{"formula": "E-phase TiNiSi", "case": "(100) surface, 6.1 Å film", "xc": "DFT-PBE", "calculated band gap [eV]": 0.00}
{"formula": "WCrPN", "sg": "P3m1, trigonal", "xc": "DFT-PBEsol", "remark": "doubtful: it includes the strain energy of another functional's geometry", "WCrN2–WCrP2 mixing energy (P3m1 endmembers as reference) [meV per atom]": 143.0}